We ran HSE06 on r2SCAN geometries on a Ga atom (bonded to 4 O; 3.99 Å from the defect) at an O vacancy holding one H (charge -1; as H on metal; the missing O was bonded to 1 Ga and 3 Zn; nearest metals Zn at 1.4 Å, Zn at 1.9 Å, Zn at 2.0 Å, Ga at 2.3 Å and Zn at 3.3 Å) in amorphous Ga-Zn-O with Ga:Zn = 1:5 (remark: such values missed their lab check; a learned potential made the glass; it may ionize in a larger cell; metals trap two of the electrons, and in HSE06 such forms are almost never as stable as charge +1) and found that its ⁷¹Ga quadrupole coupling constant (C_Q) is 30.2 MHz.

When a Ga atom (bonded to 4 O; 3.28 Å from the defect) at an O vacancy holding one H (charge -1; as H on metal; the missing O was bonded to 1 In, 1 Ga and 2 Zn; nearest metals Zn at 1.9 Å, Zn at 2.1 Å, In at 2.7 Å, Ga at 2.7 Å and Zn at 3.1 Å) in non-crystalline InGaZnO4 is calculated with DFT (r2SCAN) (remark: such values missed their lab check; a learned potential made the glass; metals trap two of the electrons, and in HSE06 such forms are almost never as stable as charge +1), the ⁷¹Ga quadrupole coupling constant (C_Q) is 16.3 MHz and the EFG asymmetry parameter η is 0.74.

We ran HSE06 on r2SCAN geometries on a Ga atom (bonded to 5 O; to 4 O without the defect; 3.65 Å from the defect) at an O vacancy (charge +2; the missing O was bonded to 1 In and 2 Ga; nearest metals Ga at 2.0 Å, In at 2.1 Å, Ga at 2.3 Å, Zn at 2.7 Å and In at 3.4 Å) in amorphous InGaZnO_x (In/Ga/Zn molar ratio 3/1/1) (remark: such values missed their lab check; a learned potential made the glass) and found that its ⁷¹Ga quadrupole coupling constant (C_Q) is 17.4 MHz.

When a Ga atom (bonded to 5 O; to 6 O without the defect; 2.83 Å from the defect) at interstitial H (charge -1; as H on metal; nearest metals Ga at 1.8 Å, In at 2.0 Å, Zn at 2.4 Å, In at 2.5 Å and Ga at 2.8 Å) in amorphous InGaZnO_x (In/Ga/Zn molar ratio 3/2/1) is calculated with DFT (r2SCAN) (remark: such values missed their lab check; a learned potential made the glass; usually not the lowest form at this charge; includes a lasting rearrangement of the glass), the ⁷¹Ga quadrupole coupling constant (C_Q) is 17.3 MHz and the EFG asymmetry parameter η is 0.83.